Q: What does r2SCAN give for Sc2Pt4GaGe [Amm2]?
A: The single-crystal elastic constant C44 is 88.0 GPa, the single-crystal elastic constant C55 is 63.3 GPa and the single-crystal elastic constant C66 is 71.6 GPa.

Q: What does r²SCAN+rVV10 give for HgC2NH2I2 [P-1]?
A: The single-crystal elastic constant C44 is 4.3 GPa, the single-crystal elastic constant C55 is 7.1 GPa, the single-crystal elastic constant C66 is 6.0 GPa, the single-crystal elastic constant C14 is 2.1 GPa, the single-crystal elastic constant C15 is 0.2 GPa and the single-crystal elastic constant C16 is -0.8 GPa.

Task: estimate the r²SCAN+rVV10 result for C14H12O2Se [C2/c].
Answer: single-crystal elastic constant C44 3.8 GPa, single-crystal elastic constant C55 7.3 GPa, single-crystal elastic constant C66 4.7 GPa, single-crystal elastic constant C15 1.7 GPa, single-crystal elastic constant C25 -1.9 GPa and single-crystal elastic constant C35 4.0 GPa

Q: What does r²SCAN+rVV10 give for C16H20N10O8Zn [P-1]?
A: The single-crystal elastic constant C45 is -1.0 GPa, the single-crystal elastic constant C46 is -0.7 GPa and the single-crystal elastic constant C56 is -0.4 GPa.